Crystal & Case & Functional & Remark & Energy of reaction, from isolated reactants to product [eV] \\
\hline
4H-SiC(0001) that is otherwise covered with H & reaction SiHCl(g) → SiHCl* (addition to dangling bonds; the Si atom bridges the two sites) at two neighbouring top atoms (bare Si and bare Si), 0.98 nm² surface cell & rev-vdW-DF2//r2SCAN+rVV10 & not checked against measurements; its electronic state is in doubt & -3.67 \\